Computed values

Formula	Space group	Functional	Remark	Result
Au2CdGeSe2Te2(100) surface	C2, No. 5	DFT (r2SCAN)	on (100), next to Au	r²SCAN barrier height Eb for dissociative chemisorption of gaseous H2 1.015 eV; ETS(H2 dissociation, r²SCAN) 1.02 eV; r2SCAN dissociative adsorption energy of H2 (adjacent fragments) 0.79 eV
AsSc6Se3(100) surface	P2_1/m, No. 11	the study of a molecule's splitting in DFT (r2SCAN, on a path from the gas that only a learned potential relaxed)	on (100)	r²SCAN barrier height Eb for dissociative chemisorption of gaseous H2 0 eV
AlGd3O(001) surface	P4/mbm, No. 127	DFT (r2SCAN)	on the Gd2O side of (001), with the saddle 0.05 eV below the gas	r²SCAN barrier height Eb for dissociative chemisorption of gaseous H2 0 eV
Ag2Mg7(11-20) surface	P-3m1, No. 164	DFT (r2SCAN)	on (11−20), next to Ag and Mg	r²SCAN barrier height Eb for dissociative chemisorption of gaseous H2 0.75 eV; r2SCAN dissociative adsorption energy of H2 (adjacent fragments) -0.03 eV; ETS(H2 dissociation, r²SCAN) 0.75 eV
BiLaSe(001) surface	P4/nmm, No. 129	DFT (r2SCAN)	on (001), next to La and Se	r²SCAN barrier height Eb for dissociative chemisorption of gaseous H2 1.79 eV; energy barrier for H2 dissociation from the molecularly adsorbed state (r²SCAN) 1.90 eV; ETS(H2 dissociation, r²SCAN) 1.79 eV; r2SCAN dissociative adsorption energy of H2 (adjacent fragments) 1.76 eV
Dy5S4(10-110) surface	R-3m, No. 166	DFT (r2SCAN)	on (1 0 −1 10), with the saddle 0.11 eV below the gas	r²SCAN barrier height Eb for dissociative chemisorption of gaseous H2 0 eV
OPbY(102) surface	P4/nmm, No. 129	DFT (r2SCAN)	on (102), next to O and Y	r²SCAN barrier height Eb for dissociative chemisorption of gaseous H2 0.586 eV; energy barrier for H2 dissociation from the molecularly adsorbed state (r²SCAN) 0.70 eV; ETS(H2 dissociation, r²SCAN) 0.59 eV; r2SCAN dissociative adsorption energy of H2 (adjacent fragments) 0.59 eV
Ga2Mn(100) surface	P4/mmm, No. 123	DFT (r2SCAN)	on (100), nearest to Mn	r²SCAN barrier height Eb for dissociative chemisorption of gaseous H2 0.037 eV; ETS(H2 dissociation, r²SCAN) 0.04 eV
SeSiZr(001) surface	P4/nmm, No. 129	DFT (r2SCAN)	on (001), next to Se and Zr	r²SCAN barrier height Eb for dissociative chemisorption of gaseous H2 2.117 eV; r2SCAN dissociative adsorption energy of H2 (adjacent fragments) 1.86 eV; ETS(H2 dissociation, r²SCAN) 2.12 eV
Hg2STe(11-20) surface	R3m, No. 160	DFT (r2SCAN)	on (11−20), next to Hg and S	r²SCAN barrier height Eb for dissociative chemisorption of gaseous H2 0.872 eV; r2SCAN dissociative adsorption energy of H2 (adjacent fragments) 0.27 eV; ETS(H2 dissociation, r²SCAN) 0.87 eV
GePdZr(210) surface	Pnma, No. 62	DFT (r2SCAN)	on (210), nearest to Pd	r²SCAN barrier height Eb for dissociative chemisorption of gaseous H2 0.126 eV
AlHf3N(130) surface	Cmcm, No. 63	DFT (r2SCAN)	on (130), with the saddle 0.48 eV below the gas	r²SCAN barrier height Eb for dissociative chemisorption of gaseous H2 0 eV